Calculated properties

Ta_5 supported on β-Si₃N₄ (101̄0) with 4.5 NH₂ per nm² and 4.5 NH per nm², most stable structure that is 3D or stands on the surface; r2SCAN+rVV10; smallest Ta-Ta separation within the cluster 2.50 Å; minimum distance to surface H atoms 2.09 Å; net Bader charge of the cluster 0.41 e; cluster-projected net spin moment, Hirshfeld scheme 0.9 μB; E_adh, frozen free-cluster reference (positive = bound) 4.31 eV
a 3-atom Ta cluster on Rh(111), lowest flat-lying form; DFT (PBEsol); smallest Ta-Ta separation within the cluster 3.05 Å; minimum distance to surface Rh atoms 2.33 Å; net Bader charge of the cluster 2.43 e; cluster-projected net spin moment, Hirshfeld scheme 0.0 μB; E_adh, frozen free-cluster reference (positive = bound) 17.88 eV
tantalum cluster (n = 4) on a bare ZrN(100) substrate, most stable structure that is 3D or stands on the surface; r2SCAN+rVV10 (remark: the program warned about an electronic state); smallest Ta-Ta separation within the cluster 2.44 Å; minimum distance to surface N atoms 2.08 Å; net Bader charge of the cluster -0.21 e; cluster-projected net spin moment, Hirshfeld scheme 2.7 μB; E_adh, frozen free-cluster reference (positive = bound) 7.90 eV